Simulation summary

La1 N2 O1 Ta1(0 1 0) surface in P2_1/m, no. 11, 5.8 Å film by r²SCAN => calculated electronic band gap 2.62 eV [expt.: bulk La1 N2 O1 Ta1 (phase not stated): optical gap = 2.0 eV (powder, diffuse reflectance onset)]
HgCoC4N4Se4 in P1, P substituting for N, 1 in 8 by r²SCAN+rVV10 => net magnetic moment of the simulation cell (spin only) 6 μ_B, maximum local spin moment 2.480 μ_B
Ti5Se8 in C2/m, S substituting for Se (site 3 of 3), 1 in 16 by r²SCAN => energy of substitution -0.43 eV
Hf3MnN in Cmcm, (110) surface, 12.4 Å film by r²SCAN (remark: doubtful) => electronic DOS in a window of about ±0.2 eV centered on the Fermi energy 0.633 states/eV per atom, spin polarization P close to the Fermi level -10.40 %, maximum local spin moment 3.953 μ_B
Cd1 S2 Zn1(1 1 0) surface in Pna2_1, no. 33, 10.3 Å film by GGA-PBEsol => electron affinity (EA) 4.25 eV
Co1 Fe1 Ta1 Ti1(1 1 0) surface in F-43m, no. 216, 4.2 Å film by r²SCAN+rVV10 (remark: doubtful) => surface formation energy 2.71 J m-2
MoSn5 in I4/mcm by PET-OMat-S (machine-learned potential) => enthalpy of formation 0.04 eV/atom
B1 Ba1 Cu1 Se3(0 0 1) surface in C2/m, no. 12, 21.2 Å film by PET-OMat-S (machine-learned potential) => surface formation energy 0.08 J m-2
CsAcS2 in R3m by r²SCAN (remark: doubtful) => directionally averaged hole effective mass (harmonic mean) 1.131 m_e
Fe2 Mn3 Ni3 Pd2 in P4mm, no. 99 by GGA-PBEsol => electronic DOS in a window of about ±0.4 eV centered on the Fermi energy 0.878 states/eV per atom, spin polarization P close to the Fermi level -29.28 %, maximum local spin moment 3.510 μ_B
Pd6 Sc1 Sn2(10-10) surface in P-62m, no. 189, 12.9 Å film by SCAN+rVV10 => electronic DOS in a window of about ±0.2 eV centered on the Fermi energy 0.368 states/eV per atom
YRu2Ge2 in I4/mmm, (100) surface, 4.2 Å film by r²SCAN => mean nearest-neighbour distance 2.539 Å, slab thickness between the outermost nuclei 2.971 Å, shortest interatomic distance d_min 2.501 Å
calcium hydride iodide (CaHI) in P4/nmm, no. 129, 2D sheet, 1 layer by rev-vdW-DF2 => IP 6.62 eV
Co1 Cu3 Ti4(1 0 0) surface in I4mm, no. 107, 4.3 Å film by r²SCAN+rVV10 => work function 4.20 eV
O8 Si3 Ti1 in P3m1, no. 156 by vdW-DF-C09 (remark: doubtful: it includes the strain energy of another functional's geometry) => formation energy referenced to the P63/mmc phases of SiO2 and TiO2 9.193 meV/atom
Fe4 Nb5 Si4 in I4/m, no. 87, neutral Fe-on-Nb antisite defect (12-fold site), 26-atom cell, from the pure elements by r²SCAN+rVV10 (remark: doubtful: the cells may be in different spin or electronic states, so their differences needn't come from the stated change) => E_form -0.56 eV
As1 In7 P6 in R3m, no. 160 by GFN1-xTB (tight binding) => incompressibility 66 GPa
ε-FeSi in P213, Cd substituting for Fe, 1 in 32 by r²SCAN+rVV10 => energy of substitution 3.58 eV
Ag7 Cu2 in P-3m1, no. 164, Pb atom occupying an Ag lattice site (site 2 of 4), 1 in 28 by r²SCAN+SOC (remark: doubtful: it includes the strain energy of another functional's geometry) => energy of substitution 0.60 eV
β-cristobalite-type GeO2 in I-42d, (110) surface, 9.0 Å film by DFT-LDA => IP 8.37 eV
Al1 Pt1 Sc1 in Pnma, no. 62 by HSE (remark: doubtful: it includes the strain energy of another functional's geometry) => enthalpy of formation -1.30 eV/atom
Cd1 Hg1 Te5 Zn3(0 1 0) surface in Cm, no. 8, 6.6 Å film by HSE => surface formation energy 0.25 J m-2
Mn1 Ti1 V1 W1 in F-43m, no. 216 by GGA-PBEsol => softest optical mode frequency at q = 0 (negative if unstable) 212.2 1/cm
Pt1 Te1, (101)-oriented film, about 14 Å thick by GGA-PBEsol => electronic DOS in a window of about ±0.2 eV centered on the Fermi energy 0.112 states/eV per atom
Os4Sb4Te3S in P1 by HSE => calculated electronic band gap 1.53 eV
C1 Ga1 Ta3 in Cmcm, no. 63, Mo atom occupying a Ta lattice site (15-fold site), 1 in 18 by r²SCAN+SOC => electronic DOS in a window of about ±0.4 eV centered on the Fermi energy 0.344 states/eV per atom
Mo2 Nb1 O10 V1 in P4mm, no. 99, neutral O vacancy (next to 1 Mo and 1 V), 28-atom cell, from the pure elements by DFT-LDA (remark: doubtful: it includes the strain energy of another functional's geometry) => E_form 3.68 eV
Rh2 Sn1 Y1(10-10) surface in P6_3/mmc, no. 194, 11.5 Å film by r²SCAN => work function 3.82 eV
Ag1 Cu1 Se2 Si1 Te2 Zn1 in C2, no. 5 by r²SCAN => enthalpy of formation -0.31 eV/atom
Al1 Mo1 Rh2(1 1 0) surface in P4/mmm, no. 123, 7.9 Å film by v2-sregTM => electronic DOS in a window of about ±0.2 eV centered on the Fermi energy 0.837 states/eV per atom
Ag1 Ba1 Cu1 Sb2 in P4/nmm, no. 129 by HSE => calculated electronic band gap 0.00 eV
Pd5 S1 Sc1 in P4/mmm, no. 123, neutral Sc vacancy, 28-atom cell, from the pure elements by r²SCAN => E_form 4.51 eV